Mg₂InSn₃ (P4/mmm) by r²SCAN → interband ε2 (3 eV) 8.0, interband ε2 (5 eV) 2.1
Sc₃Zn₃Al₂ (Cmcm) by r²SCAN → mean Bader charge (Sc) 1.48 e, mean Bader charge (Zn) -1.72 e, mean Bader charge (Al) 0.37 e
Rh₃BiH (Pm3̄m) by r²SCAN → reflectance (450 nm) 67 %, reflectance (550 nm) 73 %, reflectance (633 nm) 68 %, reflectance (650 nm) 67 %
BaSr₂Zn (P4mm) by r²SCAN → field gradient Vzz (Ba) -2.06 ×10²¹ V/m², field gradient's asymmetry (Ba) 0.00, quadrupole coupling size (Ba) 11.8 MHz, highest NQR line (Ba) 5.88 MHz, field gradient Vzz (Zn) 0.71 ×10²¹ V/m², field gradient's asymmetry (Zn) 0.00
Ca₂CuBe₂P₃ (P6₃/mmc) by r²SCAN → energy of formation -0.89 eV per atom
YbIn (Pm-3m) by r²SCAN → electrons per atom (filled shells, In 5p) 2.0, band centre from the Fermi level (filled shells, In 5p) -1.91 eV
Ca₂MgAuN (P4/mmm) by r²SCAN → permittivity at 633 nm (ε1) 0.21, permittivity at 633 nm (ε2) 2.2
YPSe₄ (P1̄) by r2SCAN+rVV10 → elastic constant (C24) -1.6 GPa, elastic constant (C25) 0.4 GPa, elastic constant (C26) 0.5 GPa, elastic constant (C34) 2.9 GPa, elastic constant (C35) -0.2 GPa, elastic constant (C36) 0.7 GPa